First-principles data

amorphous gallium zinc oxide with an atomic Ga:Zn ratio of 2:1, Ga atom (bonded to 5 O; 2.75 Å from the defect) at interstitial H (charge -1; as H on metal; nearest metals Ga at 1.5 Å, Ga at 2.6 Å, Ga at 2.8 Å, Ga at 3.1 Å and Zn at 3.1 Å) by HSE06 on r2SCAN geometries (remark: such values missed their lab check; a learned potential made the glass; usually not the lowest form at this charge; includes a lasting rearrangement of the glass) -> quadrupole coupling C_Q of ⁷¹Ga 15.3 MHz
amorphous gallium zinc oxide with an atomic Ga:Zn ratio of 5:1, Ga atom (bonded to 5 O; 3.86 Å from the defect) at interstitial H (charge -1; as H on metal; nearest metals Ga at 1.6 Å, Ga at 2.3 Å, Ga at 2.6 Å, Ga at 3.0 Å and Ga at 3.2 Å) by LAK on r2SCAN geometries (remark: such values missed their lab check; a learned potential made the glass; usually not the lowest form at this charge; the sign means little, as η is near 1) -> quadrupole coupling C_Q of ⁷¹Ga -8.3 MHz